Crystal; Case; Theory; Remark; C 1s core-level shift (CLS) referenced to the C with H and 2 C as bonded neighbors in an isolated Hacac molecule [eV]
a-SiO2 (4.1 Si-CH3/nm²); "C atom (in C5H8O2; bonded to H and 2 C, and to C of the surface) of reacted acetylacetone (enol) (turned into C6H11O2 (with CH3 from the slab, on Si)), areal coverage of 0.69 per square nanometer"; PBEsol ΔSCF on r2SCAN+rVV10 geometries; "not checked against measurements; one small patch, and a learned potential made the glass; other products may be lower"; -0.61